## PdPtHfS6 [#149]
optB86b-vdW results
heat of formation: -0.69 eV per atom

## La3Ru [#62]
r²SCAN results
heat of formation: -0.25 eV per atom

## LiMgGa [#189]
r²SCAN results
atomic volume: 17.7 Å3/atom

## CaAg3O4 [#223]
r²SCAN results
plasma energy ħω_p (r2SCAN): 2.99 eV
r2SCAN square-wire resistivity ρ (w = 8 nm, T = 300 K): 78.1 μΩ·cm
ρ_ph(77 K) from Ziman's formula with r2SCAN: 6.60 μΩ·cm
phonon-limited (1/ρ)(dρ/dT) at T = 300 K from r2SCAN: 0.417 % per K
τ_Drude (300 K, r2SCAN): 9.5 fs
maximum-to-minimum directional resistivity ratio from the r²SCAN functional: 1

## AcNiSn [#62]
r²SCAN results
calculated bandgap: 0.00 eV

## Ba2SbCl [#166]
r²SCAN+rVV10 results
net spin moment: 0.00 μ_B/atom

## ZrP2S6 [P42/m]
HSE results
calculated direct gap E_g^dir: 2.82 eV

## ordered Sc0.75Ga0.25N [#221]
HSE results
calculated direct gap E_g^dir: 0.64 eV